Simulation summary

PBEsol ΔSCF on r²SCAN+rVV10 geometries predicts that a surface Zr atom (bonded to 6 O, and to Cl of the adsorbate; 1.3 Å below the adsorbate-free surface's top heavy atom; one of 2 alike) beside intact adsorbed BCl3 on bare monoclinic ZrO2(-111) (coverage 0.75 per nm²) (remark: its lab check passed, but had no case like this; less sure for a transition metal in a compound) has a core-level Zr 3d5/2 binding-energy shift (relative to the substrate's own line) of 0.04 eV.